Relaxed structures from a DFT study of a Ga vacancy near the interface of Si3N4 on the polar faces of Al0.25Ga0.75N

They can include metastable forms and reference structures, such as a clean host or a free molecule. Learned potentials proposed many of the starting structures, and made any amorphous part.

A periodic cell (Al40Ga109H42N292Si100, charge +1), relaxed in HSE06:
583
Lattice="11.0371 11.4701 0 -11.9201 11.4701 0 -0.3003 -0.2072 23.7841" pbc="T T T"
H -4.194 10.313 0.021
H 7.315 10.32 0.021
N 0.039 6.63 0.535
N -1.722 12.673 0.47
N 9.756 12.669 0.478
N -0.405 18.103 0.529
N -2.305 4.408 0.678
N -2.747 15.881 0.673
N 0.751 3.521 0.837
N 2.123 8.898 0.846
N -0.917 9.68 0.826
N -7.174 11.076 0.77
N 4.306 11.074 0.766
N -4.929 13.45 0.804
N 6.55 13.448 0.803
N -8.088 14.184 0.833
N 3.391 14.184 0.829
N 0.31 14.994 0.83
N -5.831 16.497 0.765
N 5.648 16.495 0.765
N -1.359 21.15 0.839
N -3.174 7.371 0.919
N -6.235 8.04 0.914
N 5.241 8.039 0.915
N -3.615 18.841 0.92
N 1.679 20.37 0.854
N 3.099 5.803 0.971
N -4.01 10.419 1.006
N 7.474 10.419 1.012
N -10.285 11.882 0.974
N 1.195 11.885 0.954
N 2.658 17.275 0.96
Ga -3.177 13.967 1.241
Ga 8.301 13.968 1.241
Ga -1.339 7.857 1.332
Al -2.228 10.969 1.315
Al 9.252 10.968 1.33
Ga -1.781 19.325 1.336
Al 0.404 1.679 1.356
Ga -0.527 4.871 1.394
Ga -3.645 5.572 1.442
Ga 1.786 7.049 1.376
Al 0.837 10.188 1.421
Ga -5.382 11.743 1.424
Ga 6.095 11.742 1.42
Ga -8.555 12.362 1.434
Ga 2.921 12.362 1.431
Al -0.036 13.148 1.351
Ga -6.234 14.661 1.398
Ga 5.245 14.659 1.396
Ga -0.97 16.339 1.389
Ga -4.088 17.04 1.44
Ga 1.345 18.517 1.37
Al 0.393 21.655 1.435
Ga 2.577 4.091 1.46
Al 4.763 6.266 1.458
Ga -4.491 8.629 1.544
Ga 6.984 8.628 1.539
Ga -7.576 9.328 1.493
Ga 3.899 9.328 1.495
Ga 2.137 15.562 1.454
Al 4.322 17.737 1.453
N -2.253 10.934 3.233
N 0.353 1.753 3.275
N -0.517 4.841 3.309
N -1.378 7.837 3.293
N 0.859 10.072 3.328
N 9.225 10.927 3.256
N -0.086 13.222 3.267
N -3.131 13.982 3.252
N 8.348 13.981 3.253
N -0.961 16.31 3.304
N -1.825 19.303 3.303
N 0.409 21.537 3.349
N 2.571 4.046 3.408
N -3.654 5.542 3.366
N 4.824 6.323 3.38
N 1.729 7.108 3.373
N 6.942 8.606 3.449
N -7.582 9.317 3.419
N 3.896 9.316 3.422
N -5.397 11.67 3.372
N 6.082 11.669 3.371
N -8.429 12.418 3.384
N 3.051 12.421 3.38
N -6.264 14.786 3.359
N 5.219 14.786 3.357
N 2.132 15.519 3.401
N -4.1 17.008 3.364
N 4.384 17.794 3.374
N 1.287 18.575 3.369
N -4.531 8.609 3.452
Ga -2.279 4.283 3.95
Al 3.036 5.822 3.917
Ga -0.934 9.644 3.928
Ga -10.236 11.916 3.907
Ga 1.243 11.913 3.911
Ga -1.823 12.708 3.938
Ga 9.653 12.713 3.938
Ga -4.924 13.478 3.925
Ga 6.553 13.478 3.925
Al 2.599 17.292 3.916
Ga -1.381 21.1 3.946
Ga 0.799 3.517 3.966
Ga -0.037 6.603 3.992
Ga -3.149 7.337 3.976
Al -6.263 8.073 4.013
Al 5.211 8.073 4.018
Al 2.135 8.849 3.996
Ga -4.026 10.431 3.968
Ga 7.44 10.423 3.967
Ga -7.135 11.137 4.036
Ga 4.339 11.139 4.034
Ga -8.02 14.218 3.99
Ga 3.46 14.22 3.986
Ga 0.361 14.984 3.959
Ga -2.722 15.751 3.951
Al -5.836 16.517 3.977
Al 5.646 16.521 3.973
Ga -0.476 18.066 3.987
Ga -3.604 18.799 3.968
Al 1.701 20.312 3.989
N 2.992 5.83 5.847
N 2.556 17.305 5.844
N -1.385 1.222 5.896
N 0.769 3.529 5.925
N -2.229 4.29 5.902
N -0.035 6.548 5.942
N -3.144 7.353 5.912
N -6.286 8.121 5.894
N 5.191 8.119 5.903
N -9.308 8.839 5.892
N 2.161 8.843 5.898
N -0.945 9.644 5.88
N -4.058 10.449 5.92
N 7.407 10.435 5.928
N -10.231 11.922 5.891
N 1.251 11.924 5.887
N -1.825 12.692 5.891
N -4.936 13.419 5.9
N 6.545 13.416 5.903
N -8.033 14.206 5.934
N 3.453 14.213 5.929
N 0.334 15.004 5.912
N -2.676 15.766 5.904
N -5.82 16.499 5.866
N 5.666 16.504 5.859
N -0.477 18.013 5.941
N -3.611 18.808 5.905
N -1.398 21.085 5.934
N -7.115 11.12 5.99
N 4.364 11.122 5.987
Ga -2.723 2.496 6.515
Ga 2.563 4.04 6.522
Al -0.499 4.792 6.524
Ga -3.607 5.552 6.496
Ga 4.763 6.307 6.511
Al 1.717 7.085 6.488
Ga -1.367 7.867 6.531
Ga -4.501 8.637 6.502
Ga 6.973 8.619 6.525
Al -7.579 9.353 6.527
Al 3.888 9.357 6.521
Ga -10.621 10.134 6.5
Ga 0.829 10.141 6.543
Ga -2.269 10.911 6.54
Ga 9.181 10.925 6.503
Al -5.374 11.675 6.53
Al 6.096 11.675 6.533
Ga -3.162 13.959 6.509
Ga -6.259 14.712 6.531
Ga 5.225 14.722 6.531
Ga 2.125 15.514 6.521
Al -0.937 16.252 6.523
Ga -4.059 17.015 6.511
Ga 4.331 17.781 6.513
Al 1.28 18.551 6.49
Ga -1.847 19.263 6.522
Ga 0.382 1.727 6.563
Ga -8.471 12.422 6.57
Ga 3.006 12.429 6.561
Ga -0.057 13.2 6.554
N -0.487 4.775 8.421
N -3.647 5.544 8.432
N 1.722 7.084 8.379
N -4.53 8.621 8.446
N -7.562 9.319 8.42
N 3.915 9.321 8.412
N -5.388 11.678 8.436
N 6.097 11.671 8.441
N -0.93 16.24 8.405
N 1.285 18.566 8.37
N 0.41 1.674 8.541
N -2.719 2.484 8.46
N 2.602 3.989 8.484
N -6.646 6.307 8.471
N 4.813 6.299 8.471
N -1.372 7.903 8.473
N 6.943 8.603 8.483
N -10.648 10.156 8.52
N 0.845 10.184 8.517
N -2.268 10.909 8.492
N 9.197 10.902 8.493
N -8.521 12.442 8.539
N 2.982 12.463 8.525
N -0.023 13.161 8.523
N -3.168 13.963 8.453
N -6.304 14.731 8.49
N 5.193 14.744 8.491
N 2.169 15.472 8.481
N -4.111 17.009 8.453
N -1.894 19.285 8.51
Ga -1.393 21.07 8.774
Ga -2.28 4.302 9.029
Ga -0.042 6.593 9.024
Ga -3.163 7.353 9.013
Al -6.249 8.078 9.026
Al 5.199 8.072 9.023
Ga -2.713 15.77 9.013
Al -5.838 16.478 9.043
Ga -1.393 1.227 9.123
Ga 0.838 3.5 9.136
Al -5.368 5.025 9.05
Ga 3.009 5.799 9.087
Ga -9.319 8.829 9.13
Ga 2.145 8.848 9.105
Ga -4.051 10.403 9.082
Ga 7.412 10.393 9.095
Ga -7.167 11.121 9.069
Ga 4.303 11.124 9.062
Ga -1.83 12.701 9.101
Ga -4.941 13.459 9.09
Ga 6.537 13.46 9.094
Al -8.036 14.206 9.104
Al 3.455 14.223 9.1
Ga 0.401 14.978 9.139
Ga 2.582 17.279 9.091
Ga -0.462 18.038 9.088
Ga -0.921 9.688 9.185
Al -10.223 11.893 9.192
Al 1.275 11.917 9.165
Ga -3.68 18.78 9.198
N -5.327 4.986 10.945
N -0.017 6.63 10.948
N -3.126 7.378 10.922
N -6.244 8.079 10.913
N 5.198 8.068 10.909
N -2.725 15.824 10.94
N -5.808 16.459 10.937
N -0.348 18.045 10.93
N -2.276 4.309 10.953
N 2.954 5.825 11.036
N -4.044 10.414 11.047
N -7.205 11.043 11.01
N 4.267 11.033 11.005
N -1.853 12.777 11.043
N -8.028 14.214 11.005
N 3.468 14.226 10.999
N 2.578 17.306 11.033
N -1.42 1.286 11.066
N 0.817 3.472 11.134
N -9.279 8.812 11.099
N 2.173 8.797 11.073
N 7.458 10.366 11.057
N -10.27 11.854 11.118
N 1.251 11.913 11.092
N 6.601 13.427 11.065
N -4.878 13.455 11.062
N 0.383 14.942 11.134
N -0.922 9.755 11.204
Ga -0.506 4.856 11.53
Ga 4.768 6.254 11.55
Ga 7.011 8.515 11.493
Ga -0.921 16.383 11.488
Ga -4.063 17.157 11.47
Al -2.701 2.59 11.583
Ga -3.606 5.62 11.584
Ga -6.665 6.264 11.558
Ga -1.374 7.898 11.6
Ga -4.478 8.597 11.563
Al -7.519 9.255 11.602
Al 3.919 9.254 11.594
Ga -5.447 11.641 11.597
Ga 6.015 11.613 11.596
Al -0.086 13.173 11.647
Al -3.129 14.074 11.558
Ga -6.256 14.686 11.627
Ga 5.23 14.692 11.626
Al 1.245 18.523 11.643
Al 0.349 1.687 11.667
Al 1.666 7.064 11.674
Ga -2.344 11.037 11.744
Ga -8.451 12.416 11.707
Ga 3.035 12.436 11.7
Ga 2.598 4.043 11.785
Ga 2.164 15.532 11.766
Ga 0.94 10.113 11.863
Ga 9.042 11.12 11.889
Ga -10.424 10.084 12.036
N -1.388 21.255 12.106
N -2.168 20.427 12.693
H 0.221 1.499 13.244
H -0.22 12.952 13.225
H -8.26 12.566 13.287
H 3.301 12.605 13.289
N -2.549 2.961 13.388
N 5.012 6.09 13.448
N 6.949 8.259 13.39
N -5.819 11.506 13.432
N 5.654 11.521 13.43
N -2.953 14.449 13.363
N -1.104 16.754 13.432
N -3.773 17.301 13.389
N -1.917 19.399 13.435
N -0.675 5.198 13.457
N -3.39 5.782 13.499
N -6.444 6.112 13.458
N 1.394 7.156 13.546
N -1.474 7.818 13.493
N -4.477 8.29 13.453
N 4.044 8.689 13.544
N 1.036 18.659 13.543
N -7.369 8.699 13.564
N 2.513 15.768 13.646
N 2.944 4.276 13.661
N -6.352 14.608 13.731
N 5.122 14.624 13.723
N 1.564 9.839 13.813
N -2.891 11.499 13.797
H -0.013 4.533 13.883
Si -2.321 4.578 13.934
H -7.149 9.635 13.939
H 4.258 9.619 13.937
N -9.798 9.848 13.901
N 8.549 11.534 13.855
H -5.381 14.862 13.94
H 6.093 14.87 13.943
Si -2.732 16.075 13.875
H -0.442 16.088 13.876
Si -3.066 7.423 14.009
Si -5.956 7.616 14.047
Si 5.456 7.609 14.021
Si -3.596 18.892 13.984
Si -0.21 6.84 14.116
Si -0.538 18.336 14.067
Si -7.377 16.116 14.217
Si 4.11 16.138 14.21
H 0.45 2.652 14.313
Si 2.369 8.355 14.312
H -2.149 11.009 14.348
H 0.001 14.152 14.267
Si 2.028 19.827 14.346
H 9.299 11.044 14.389
Si 5.127 12.85 14.446
Si -4.508 11.211 14.489
Si 6.93 11.251 14.519
Si -6.293 12.833 14.467
Si -3.065 13.222 14.546
Si 8.37 13.249 14.606
N 0.557 3.389 15.019
N 0.104 14.903 14.959
Si 2.175 3.91 15.132
Si 0.891 10.622 15.106
N -4.639 12.885 15.141
Si 1.733 15.392 15.105
Si -10.532 10.619 15.158
N 6.784 12.905 15.173
N -10.377 12.292 15.395
N 1.075 12.296 15.375
N -0.812 10.67 15.53
N -2.711 15.841 15.544
N -1.213 22.121 15.529
N -2.273 4.316 15.6
N 5.686 7.676 15.729
N -2.999 7.871 15.714
N -8.539 14.229 15.712
N 2.92 14.226 15.698
N -3.456 19.363 15.663
N -1.38 1.847 15.777
N -5.766 7.665 15.76
N -4.874 10.2 15.79
N 6.576 10.201 15.783
N -7.243 11.962 15.78
N 4.2 11.954 15.767
N -1.816 13.341 15.754
N -0.827 18.319 15.807
N -0.383 6.792 15.868
N -7.214 16.32 15.946
N 4.25 16.32 15.943
Si -0.856 3.467 16.036
N -8.64 8.047 16.03
N 2.804 8.058 16
Si -1.306 14.963 15.988
Si -0.09 0.82 16.133
Si -0.545 12.297 16.134
Si 2.57 12.667 16.143
H -2.451 5.098 16.214
Si -8.877 12.671 16.155
H -2.865 16.621 16.168
N 1.497 16.747 16.233
N 1.946 5.261 16.255
Si -4.425 8.609 16.293
Si 7.022 8.616 16.279
Si 4.369 7.943 16.737
N 1.281 10.039 16.742
Si -2.115 19.087 16.722
Si -1.664 7.591 16.752
Si -7.074 7.939 16.765
N -10.173 10.035 16.786
Si -6.192 10.883 16.785
Si 5.251 10.886 16.778
Si -7.377 14.833 16.849
Si 4.078 14.831 16.839
H -5.493 13.549 16.934
H 5.954 13.543 16.921
Si 0.492 5.759 17.01
Si 2.989 16.885 17.049
Si 0.044 17.251 16.978
Si 3.44 5.407 17.055
Si -0.37 10.215 17.148
Si -0.792 21.686 17.163
Si 2.502 9.173 17.442
N -7.215 9.589 17.387
N 4.238 9.586 17.371
N -0.865 15.719 17.432
N -0.408 4.225 17.474
Si -8.943 9.168 17.466
N -6.222 13.85 17.585
N 5.229 13.843 17.578
H -4.664 6.063 17.697
H -5.109 17.536 17.671
N -1.173 8.926 17.79
N -9.316 12.844 17.796
N 2.139 12.846 17.785
N -1.632 20.405 17.773
N -0.143 0.33 17.856
N -2.073 6.44 17.945
N 4.058 6.718 17.943
N -0.592 11.801 17.855
N -2.52 17.925 17.902
N -4.39 8.784 18.008
N 7.085 8.782 17.99
N -5.068 11.61 18.038
N 6.392 11.606 18.025
N 3.621 18.18 17.957
N 3.501 4.023 18.064
N 3.036 15.495 18.052
H -9.867 12.104 18.201
H 1.583 12.109 18.191
N 0.605 6.756 18.441
N 0.158 18.246 18.41
H -3.176 13.63 18.528
H 8.29 13.631 18.558
Si -3.988 17.481 18.625
Si -3.544 6.005 18.652
Si -4.106 10.376 18.736
Si 7.363 10.379 18.722
Si -9.238 14.218 18.803
Si 2.227 14.217 18.795
Si -1.416 3.904 18.911
Si -1.857 15.378 18.885
N -1.826 2.223 18.98
Si -6.011 12.767 19.015
Si 5.452 12.767 19.006
N -2.263 13.699 18.966
N -3.122 4.441 19.202
Si -0.908 6.525 19.232
N -9.355 8.849 19.192
N 2.107 8.857 19.179
N -3.562 15.922 19.181
Si -1.353 18.002 19.199
Si -1.114 0.699 19.275
N 8.973 10.688 19.343
Si -1.555 12.171 19.275
N -2.498 10.687 19.354
Si -1.368 9.309 19.49
Si -1.82 20.781 19.479
Si -4.973 8.136 19.571
Si 6.499 8.138 19.557
Si 4.274 6.291 19.668
Si 3.833 17.758 19.675
N 1.308 3.042 19.829
Si 1.603 7.277 19.788
N -6.934 11.418 19.813
N 4.534 11.417 19.804
N 0.853 14.512 19.821
Si 1.158 18.744 19.779
N -0.543 4.99 19.936
N -0.984 16.469 19.905
N -8.095 13.776 19.982
N 3.373 13.777 19.972
N -6.496 16.39 20.026
N 4.979 16.386 20.029
N 2.566 5.874 20.124
N -3.979 6.871 20.102
N -6.58 7.936 20.121
N 4.895 7.939 20.111
N 2.114 17.34 20.115
N -4.421 18.343 20.077
N -2.029 19.253 20.149
N -1.581 7.786 20.172
N -4.836 9.764 20.172
N 6.639 9.765 20.158
N -5.513 13.974 20.224
N 5.955 13.966 20.221
Si -4.375 4.066 20.295
Si -4.813 15.549 20.285
N -0.024 9.9 20.44
Si -9.756 10.071 20.424
Si 1.718 10.074 20.42
N -9.777 11.797 20.358
N 1.696 11.801 20.354
N -0.467 21.37 20.419
Si 1.129 4.669 20.471
Si 0.681 16.14 20.46
Si 4.781 9.752 20.645
Si 3.328 12.214 20.65
Si -7.018 14.85 20.616
Si 4.452 14.847 20.613
Si -6.69 9.75 20.654
Si -8.144 12.212 20.656
Si 1.132 1.607 20.906
Si 0.686 13.08 20.903
H -0.823 22.185 20.933
N -0.486 0.94 20.996
H -0.382 10.712 20.956
N -0.932 12.417 20.995
Si -2.785 7.382 21.322
Si -3.23 18.849 21.306
H -0.3 19.698 21.336
N 0.696 7.368 21.4
H 0.15 8.228 21.352
N 0.246 18.84 21.387
N -8.335 9.898 21.519
N 3.141 9.897 21.512
Si -4.214 10.098 21.771
Si 7.26 10.096 21.76
N -4.132 4.328 22.034
N 7.935 11.748 22.017
N -3.546 11.753 22.018
N -4.573 15.811 22.027
N 0.776 4.832 22.185
N -1.934 6.033 22.213
N -3.278 8.749 22.179
N 8.198 8.745 22.163
N 5.532 10.156 22.245
N 0.324 16.305 22.172
N -2.377 17.506 22.201
N -5.945 10.156 22.256
H -4.352 12.302 22.334
H 7.129 12.298 22.33
N -7.85 12.417 22.333
N 3.625 12.416 22.327
N -7.41 15.121 22.27
N 4.065 15.118 22.268
Si -1.666 1.256 22.377
N 1.668 2.299 22.397
N -1.369 3.035 22.384
H -6.016 6.142 22.397
H 5.461 6.147 22.398
Si -2.11 12.73 22.375
N 1.226 13.775 22.39
N -1.813 14.51 22.379
Si -0.168 6.242 22.494
Si -0.614 17.715 22.485
Si -2.522 4.408 22.689
Si -2.964 15.881 22.684
Si -7.425 10.834 22.805
Si 4.052 10.832 22.799
Si -6.157 16.227 22.794
Si 5.321 16.222 22.794
Si 0.369 3.352 22.897
Si -8.497 13.888 22.896
Si 2.979 13.886 22.893
Si -0.075 14.825 22.89
H 1.891 8.678 23.61
H -1.266 9.454 23.588
H 1.442 20.159 23.617
H -1.705 20.929 23.601
H -3.528 7.325 23.694
H -6.504 7.883 23.679
H 4.968 7.879 23.68
H -3.965 18.792 23.693
